| Compound | Case | Method | Remark | Mo 3d5/2 core-level shift in the initial-state approximation, referenced to Mo with 2 O and 2 Cl bonded neighbours in gaseous MoO2Cl2 [eV] |
|---|---|---|---|---|
| fluorinated bixbyite Y2O3(111) surface (3.1 bridging F/nm²) | Mo atom (in ClMoO2; bonded to 2 O and Cl, and to O of the surface) of reacted MoO2Cl2 (split into ClMoO2 (on O and Y) and Cl (on Y)), surface concentration Γ = 0.52 nm⁻² | r2SCAN ΔSCF on r2SCAN+rVV10 geometries | not checked against measurements; other products may be lower; less sure for a transition metal in a compound | -0.65 |